r2SCAN ΔSCF on r2SCAN+rVV10 geometries predicts that a surface Al atom (bonded to 3 O, and to O of the adsorbate; 0.3 Å above the adsorbate-free surface's top heavy atom) beside intact adsorbed acetylacetone (enol) on clean α-Al2O3(0001) (surface coverage 0.73 nm⁻²) (remark: its calibration, in a metal, may not carry over; at best metastable, as a reacted form is lower) has an E_B(Al 2p3/2) (adsorbate-free surface E_vac = 0, calibrated to one experimental line) of 78.62 eV.